Within PBEsol, the (10-10) trigonal SrLa2 surface (P-3m1, no. 164) (16.4-Å-thick slab) is found to have a work function of 2.73 eV.
Within HSE06, the (100) tetragonal La4SnSe3 surface (I4/mmm, no. 139) (6.1-Å-thick slab) is found to have a work function of 2.88 eV.
Within PBEsol, the (110) surface of Ta2RuNiSn2 (I-42d) (4.3 Å film) is found to have a work function of 4.40 eV.
the (110) tetragonal Sc3Rh2Al surface (P4/mmm, no. 123) (4.6-Å-thick slab) was studied in HSE06, where its work function equals 3.66 eV.
the (001) tetragonal V2RhPd2 surface (I4/mmm, no. 139) (9.4-Å-thick slab) was studied in r2SCAN+D3(BJ), where its work function equals 4.31 eV.
Within PBEsol, the (001) orthorhombic PdAg2 surface (Pnma, no. 62) (4.5-Å-thick slab) (remark: doubtful) is found to have a work function of 4.85 eV.
Within r2SCAN, the (10-10) trigonal TiPd7Cu4 surface (P-3m1, no. 164) (11.1-Å-thick slab) (remark: doubtful: the cell's symmetry or starting geometry may have kept it from a lower structure) is found to have a work function of 4.75 eV.
the (10-10) hexagonal SrLa2Cu6 surface (P6/mmm, no. 191) (6.4-Å-thick slab) was studied in HSE06, where its work function equals 3.19 eV.
the (100) tetragonal LaSc2Al2 surface (P4/mbm, no. 127) (17.0-Å-thick slab) was studied in r2SCAN+D3(BJ)-ATM+SOC, where its work function equals 3.95 eV.
Within HSE12, the (110) tetragonal Ti2CrRh surface (P4/mmm, no. 123) (4.2-Å-thick slab) is found to have a work function of 4.05 eV.
Within r2SCAN, P substituting for S (site 3 of 3) in a sheet of Zr4S7Se (1 in 21) (remark: doubtful) is found to have a work function of 6.64 eV.
the (110) tetragonal Pt2Au surface (I4/mmm, no. 139) (5.9-Å-thick slab) was studied in BEEF-vdW, where its work function equals 5.75 eV.
Within BEEF-vdW, the (11-20) surface of Y3PS2 (P-3m1) (7.8 Å film) is found to have a work function of 3.29 eV.
Within LDA, the (100) monoclinic Ti2CoIn surface (C2/m, no. 12) (6.2-Å-thick slab) is found to have a work function of 3.22 eV.
the (100) tetragonal NiAgCu2 surface (I4/mmm, no. 139) (7.5-Å-thick slab) was studied in HSE06 (remark: doubtful), where its work function equals 4.42 eV.
Within MS-B86bl, the (11-20) trigonal Y3PtZn2 surface (P-3m1, no. 164) (9.8-Å-thick slab) is found to have a work function of 3.31 eV.